DFT results

compound	space group	case	theory	remark	result
B-doped silica glass with B/Si = 4/15 (simulated as Si30B8O72)	-	reaction B-O + NH3 → B-NH2 + H-O of one molecule with one B-O bond, mean over 3 typical bonds	r2SCAN on r2SCAN+rVV10 geometries	barely checked against measurements; the glass is a bond-switching model; probably about 0.2 eV too low, to judge by coupled cluster on molecules	transition state energy E_TS (referenced to the free gas and pristine glass) 1.00 eV
gas-phase ion-pair formation e⁻ + InF3(OMe2) → InF3⁻ + Me2O⁺ + e⁻	-	-	PBE0-D3(BJ)//ωB97X-D3(BJ)	not checked against measurements	0 K thermochemical threshold energy 8.21 eV
bare TiN(100) surface	-	reaction HfCpCl3 → Hf(C5H5)Cl2* + Cl* (HfCpCl3 = trichloro(cyclopentadienyl)hafnium), 1.16 nm² cell	r2SCAN+rVV10	not checked against measurements	final-state energy with products adsorbed, relative to reactants at infinite separation -2.48 eV
amorphous indium gallium zinc oxide with an atomic ratio of In:Ga:Zn = 2:1:1	-	O atom (bonded to 2 In and 1 Ga; 3.27 Å from the defect) at interstitial H (charge -1; as a hydroxyl; nearest metals Ga at 2.4 Å, Zn at 2.5 Å, In at 2.6 Å, Zn at 2.7 Å and Ga at 3.1 Å)	LAK on r2SCAN geometries	such values missed their lab check; a learned potential made the glass; metals trap two of the electrons, and in HSE06 such forms are almost never as stable as charge +1; includes a lasting rearrangement of the glass	nuclear quadrupole coupling constant C_Q of ¹⁷O 4.12 MHz
HfO2/nitrided SiO2 bilayer on a (001)-oriented silicon substrate	-	O atom (bonded to 1 Si at 1.61 Å and 2 Hf at 2.17 to 2.21 Å; 0.5 Å into the amorphous HfO2 from the SiO2/HfO2 interface nearest the channel's lower face) in a stack	HSE06 ΔSCF	atoms' shifts narrowly missed their lab check; one small model of the interface; includes this model's interface dipole	O 1s CLS (ref. mean BE inside a-SiO2 on the upper channel surface) -0.16 eV
Si0.5Ge0.5(100)(2×1) with one Cl per dimer atom	-	etch step (*Ge)(*Si)SiCl2 + Cl(g) → (*Si)SiCl3 + *Ge• (Cl• breaking the Si-Ge back bond, from the Si side; once the site has reacted with 1 Cl2), 1.22 nm² cell	HSE06-D3(BJ)//r2SCAN+rVV10 with a ωB97M-V cluster correction	not checked against measurements; includes the strain of a crowded layer; one random arrangement of the alloy; without the halogen atom's spin-orbit coupling	energy of adsorption before the reaction step (negative if bound) -0.24 eV
amorphous InGaZnO4 of low density (5.53 g/cm³)	-	O atom (bonded to 4 In; 3.24 Å from the defect) at an O vacancy holding two H (charge 0; as two H on metals; the missing O was bonded to 1 In, 1 Ga and 1 Zn; nearest metals Zn at 2.6 Å, In at 2.6 Å, Ga at 2.7 Å, Zn at 2.9 Å and Zn at 3.2 Å)	r2SCAN meta-GGA	not checked against measurements; a learned potential made the glass; with the core hole its sign may differ	O 1s binding energy shift in the initial-state approximation, relative to the O mean in the pristine film -0.19 eV; ΔE_B(O 1s, initial state) with respect to the same site in the defect-free cell -0.27 eV
otherwise bare GaN(10-10)	-	reaction Ga(CH3)2* + H* → GaCH3* + CH4(g) (elimination from an adsorbed fragment; the group's CH3 leaves with the other site's H) at two bonded surface atoms (Ga-H and N-Ga(CH3)2), 1.32 nm² cell	r2SCAN+rVV10	not checked against measurements	E_a 2.28 eV; reverse barrier from the adsorbed products 1.69 eV
amorphous SiO2 with 4.1 OH per nm²	-	reaction O-H* + MoO2Br2 → O-MoO2Br* + HBr at a full inhibitor layer of acetic acid (bound by AcOH + OH* → C2H3O2* + H2O; 3.4 per nm²), less one molecule per cell,, 1.45 nm² cell, gas at 10 Pa	transition-state theory on optB88-vdW//r2SCAN+rVV10	not checked against measurements; one patch of a glass that a learned potential made; the slab has a lower form; with estimated vibrations	Arrhenius activation energy E_a with the adsorbed state as initial state, T = 400 °C 0.83 eV; lg(k/s⁻¹) for the reaction starting from the adsorbed state, 400 °C 7.0; decadic logarithm of the reverse reaction rate constant, k in s⁻¹, at 400 °C 9.5; Arrhenius activation energy for product desorption into the gas phase at 400 °C 0.30 eV; log10(k_des/s⁻¹) of the gaseous product at 400 °C 12.5; log10 of the fraction of impinging molecules that react at 400 °C -4.3
Ge	Fd-3m	in shear on (001) along [110], other stresses relaxed	DFT (PBEsol)	the same calculation in r2SCAN missed its lab check	ideal shear strength (first maximum of the true stress) 9.13 GPa
the gas-phase dissociative ionization e⁻ + CFBr2I → CBr2I⁺ + F + 2 e⁻	-	-	PBE0-D3(BJ)//ωB97X-D3(BJ)	-	0 K thermochemical threshold energy 11.91 eV
Co(PF3)2* → Co(PF3)* + PF3* on Si-terminated CoSi2(111)	-	-	harmonic transition-state theory on rev-vdW-DF2	this method missed its lab check on barriers	log10 of the forward rate constant in s⁻¹ at 200 °C 4.2; log10 of the forward rate constant in s⁻¹ at 300 °C 5.7; log10 of the forward rate constant in s⁻¹ at 400 °C 6.7; log10 of the backward rate constant in site⁻¹ s⁻¹ at 300 °C and unit coverages -0.7
ruthenium (0001) surface with adsorbed C6H6	-	1.59 nm² cell	rev-vdW-DF2	-	work function for an areal density of 2.5 adsorbates per nm² 3.68 eV; mean Bader charge per adsorbate at 2.5 per nm² -0.54 e
Al substituting for Si at the Σ5 (210)[001] symmetric tilt grain boundary in fluorite NiSi2	-	most stable site, one solute atom per 1.30 nm²	r2SCAN meta-GGA	-	smallest Al-Ni spacing around the Al solute 2.39 Å; smallest Al-Si spacing around the Al solute 2.56 Å; QTAIM charge of the Al solute 2.13 e; aluminum solute atomic volume from Voronoi analysis 14.7 Å3
electron-induced dipolar dissociation of gaseous GeF3Cl into Cl⁻ and GeF3⁺	-	-	ωB97M-V//ωB97X-D3(BJ)	not checked against measurements	0 K thermochemical threshold energy 10.49 eV
N_i in bcc Mo at the asymmetric Σ75 GB (3 -4 0)/(2 -11 10), 52.2°	-	site ranked 76 of 147 from the most stable by a learned potential, 0.67 solute atoms per nm²	r2SCAN + Landauer transport	this method missed its lab check on pure metals' clean boundaries	solute-induced increase in specific grain boundary resistance 0.019 fΩ m²; RA 0.963 fΩ m²; ⟨R⟩ for electrons impinging from the (3 -4 0) grain 53.5 %; ⟨R⟩ for electrons impinging from the (2 -11 10) grain 52.8 %; area-normalized Landauer conductance 0.5517 ×10¹⁵ S/m²